With r2SCAN with HSE06 band edges, we obtain for Zr replacing Y (ZrY) in 3R delafossite YCuO2 an E_ZPL (hole capture, initial charge -1) of 2.69 eV, a lattice reorganization energy λ (h⁺ capture, initial q = -1) of 0.72 eV, an average phonon energy ⟨ħω⟩ for hole trapping at a defect of charge -1 of 53 meV, a lower bound on the Huang–Rhys factor S for hole capture in charge state -1 of 13.6, a classical barrier for nonradiative hole capture in charge state -1 of 1.34 eV and a photoluminescence peak energy for radiative recombination of a valence-band hole with the defect in charge state -1 of 1.97 eV.